When the initial uptake of MoCl5 after the inhibitor (dimethylamino)dimethyl(octyl)silane (100 Pa; a layer with a one-molecule gap in each cell wherever it stays) on adsorbate-free W(110) against non-crystalline Si3N4 with 4.3 NH2 and 4.3 NH per square nanometre (precursor at 10 Pa) is calculated with transition-state theory on rev-vdW-DF2//r2SCAN+rVV10 (no better than guessing on published processes) (remark: this method missed its lab check on sticking probabilities; first steps on ideal surfaces, not a film's selectivity; one patch of a glass that a learned potential made; the slab has a lower form; this approach missed its lab check on selectivity; uptake on Si3N4 may be too high; uptake on W(110) may be too high), the log10(R_W(110)/R_Si3N4) for uptake at 250 °C is 0.0 and the log10(R_W(110)/R_Si3N4) for uptake at 400 °C is 0.5.